gaseous WO(OH)⁻, triplet, anion of: hydroxooxotungsten by ωB97X-D3(BJ) (remark: a ground state's spin is unsure) → stockholder (Hirshfeld) charge on W -0.21 e, Hirshfeld charge of the lone O atom attached to the central W atom -0.50 e, Hirshfeld charge on the OH ligand -0.29 e, Hirshfeld N_α − N_β for the W atom 2.03, Hirshfeld ρ_s of the terminal O at the central W -0.04, integrated spin density on the OH ligand (Hirshfeld partitioning) 0.01
gaseous WCl5(SH)⁺, doublet, cation of: pentachloro(sulfanyl)tungsten by ωB97X-D3(BJ) → stockholder (Hirshfeld) charge on W 0.57 e, least positive Hirshfeld charge at a single Cl center -0.01 e, maximum Hirshfeld partial charge among the Cl atoms 0.09 e, SH group Hirshfeld charge 0.29 e, Hirshfeld N_α − N_β for the W atom 0.01, lowest Hirshfeld atomic spin density among the Cl atoms -0.01
gaseous WCl3⁺, triplet, cation of: tungsten trichloride by ωB97X-D3(BJ) (remark: a ground state's spin is unsure) → stockholder (Hirshfeld) charge on W 0.74 e, least positive Hirshfeld charge at a single Cl center 0.05 e, maximum Hirshfeld partial charge among the Cl atoms 0.11 e, Hirshfeld N_α − N_β for the W atom 1.80, lowest Hirshfeld atomic spin density among the Cl atoms 0.02, maximum Hirshfeld spin population ρ_s(Cl) 0.15
gaseous W(C6H6), name: (benzene)tungsten by ωB97X-D3(BJ) (remark: a ground state's spin is unsure) → stockholder (Hirshfeld) charge on W 0.13 e, Hirshfeld charge on the benzene ligand -0.13 e, Hirshfeld N_α − N_β for the W atom 1.89, Hirshfeld spin population on the benzene ligand 0.11
gaseous WSF2⁺, doublet, cation of: difluorosulfidotungsten by ωB97X-D3(BJ) → stockholder (Hirshfeld) charge on W 1.02 e, stockholder (Hirshfeld) charge on S 0.16 e, partial charge per F atom (Hirshfeld) -0.09 e, Hirshfeld N_α − N_β for the W atom 1.06, Hirshfeld N_α − N_β for the S atom -0.08, Hirshfeld N_α − N_β for each F atom 0.01
gaseous WS2, name: tungsten disulfide by ωB97X-D3(BJ) (remark: a ground state's spin is unsure) → stockholder (Hirshfeld) charge on W 0.42 e, partial charge per S atom (Hirshfeld) -0.21 e, Hirshfeld N_α − N_β for the W atom 1.99, Hirshfeld N_α − N_β for each S atom 0.01
gaseous W(NtBu)2(NMe2)⁻, singlet, anion of: bis(tert-butylimido)(dimethylamido)tungsten by ωB97X-D3(BJ) → stockholder (Hirshfeld) charge on W 0.22 e, Hirshfeld charge on each tert-butylimido ligand -0.48 e, Hirshfeld charge on the NMe2 ligand -0.26 e
gaseous W(CO)(PH3)⁺, sextet, cation of: carbonyl(phosphine)tungsten by ωB97X-D3(BJ) → stockholder (Hirshfeld) charge on W 0.40 e, net Hirshfeld charge on coordinated CO 0.18 e, Hirshfeld (stockholder) charge on the phosphane ligand 0.42 e, Hirshfeld N_α − N_β for the W atom 4.51, Hirshfeld spin on the bound CO 0.32, Hirshfeld spin on the phosphine ligand 0.16
gaseous WCp(CO)(NO)⁺, doublet, cation of: carbonyl(cyclopentadienyl)(nitrosyl)tungsten by ωB97X-D3(BJ) → stockholder (Hirshfeld) charge on W 0.52 e, Hirshfeld (stockholder) charge of coordinated cyclopentadienyl 0.38 e, net Hirshfeld charge on coordinated CO 0.15 e, Hirshfeld charge on the nitrosyl ligand -0.04 e, Hirshfeld N_α − N_β for the W atom 1.01, sum of Hirshfeld atomic spin populations over the Cp ligand 0.12
gaseous WO2S⁺, doublet, cation of: dioxosulfidotungsten by ωB97X-D3(BJ) → stockholder (Hirshfeld) charge on W 1.15 e, partial charge per O atom (Hirshfeld) -0.19 e, stockholder (Hirshfeld) charge on S 0.23 e, Hirshfeld N_α − N_β for the W atom -0.03, Hirshfeld N_α − N_β for each O atom 0.06, Hirshfeld N_α − N_β for the S atom 0.90
gaseous W(OH)4⁺, doublet, cation of: tetrahydroxotungsten by ωB97X-D3(BJ) → stockholder (Hirshfeld) charge on W 1.00 e, charge on each hydroxyl ligand (Hirshfeld) 0.00 e, Hirshfeld N_α − N_β for the W atom 0.78, spin population of each hydroxido ligand (Hirshfeld) 0.06
gaseous WCp(CO), name: carbonyl(cyclopentadienyl)tungsten by ωB97X-D3(BJ) (remark: a ground state's spin is unsure) → stockholder (Hirshfeld) charge on W 0.18 e, Hirshfeld (stockholder) charge of coordinated cyclopentadienyl 0.01 e, net Hirshfeld charge on coordinated CO -0.18 e, Hirshfeld N_α − N_β for the W atom 3.75, sum of Hirshfeld atomic spin populations over the Cp ligand 0.44, Hirshfeld spin on the bound CO 0.81